DFT results

Formula & Symmetry & System & Method & Lattice constant a [Å] & Lattice constant b [Å] & Lattice constant c [Å] & Density [g/cm³] & Mean distance to the nearest neighbour [Å] & Shortest distance from Co to its first shell of neighbours [Å] \\
\hline
Co$_3$NiSi$_8$ & C2/m & -1.5% biaxial strain in the (100) plane & PBEsol & 12.63 & 3.707 & 6.420 & 5.160 & 2.278 & 2.269 \\